Q: What does r2SCAN+U give for CoFeF<sub>6</sub> (P6/m, no. 175)?
A: The stabilisation energy of the lowest-energy order found (collinear or non-collinear) with respect to the candidate's own magnetic order is 9.9 meV per magnetic atom, the frozen-geometry noncollinear (NCL) energy gain is 10.4 meV per magnetic atom, the ∠(S<sub>i</sub>, S<sub>j</sub>) for the closest spins that are neither parallel nor antiparallel is 120 degrees, the stabilisation energy of non-collinear magnetic order with respect to the lowest-energy collinear order is 9.9 meV per magnetic atom, the energy gain of noncoplanar order over the lowest coplanar or collinear state is 0.0 meV per magnetic atom and the energy of the FM state above the lowest magnetic order (collinear or noncollinear) is 146 meV per magnetic atom.